CHGNet 0.3.0 (machine-learned potential) run on ZnSiO3 [C2/m, monoclinic], under biaxial strain of -2.4% in the (010) plane finished: strain energy per atom = 11.28 meV atom⁻¹, average in-plane normal stress (+ tensile, − compressive) = -8.169 GPa